{"compound": "amorphous InGaZnO_x (In/Ga/Zn molar ratio 3/2/1)", "system": "O atom (bonded to 1 In, 1 Ga and 2 Zn; 2.83 Å from the defect) at an O vacancy (charge 0; the missing O was bonded to 1 In, 1 Ga and 2 Zn; nearest metals In at 1.7 Å, Zn at 1.9 Å, Zn at 2.2 Å, Ga at 2.6 Å and In at 3.6 Å)", "method": "LAK on r²SCAN geometries", "remark": "such values missed their lab check; a learned potential made the glass; includes a lasting rearrangement of the glass", "NQCC C_Q for ¹⁷O [MHz]": -4.19}
{"compound": "amorphous In-Ga oxide (In:Ga = 1:5)", "system": "O atom (bonded to 1 In and 3 Ga at 1.87 to 2.19 Å), defect-free, quenched sample 8", "method": "HSE06 on r²SCAN geometries", "remark": "such values missed their lab check; a learned potential made the glass", "NQCC C_Q for ¹⁷O [MHz]": -1.53}